DFT results

Calculations on Ce<sub>2</sub>N<sub>2</sub>H [P-3m1, trigonal] with r2SCAN meta-GGA yield a color coordinate L* of 64, a CIE 1976 a* coordinate of 0.00, a colour coordinate b* of -2 and a chroma C* of 2.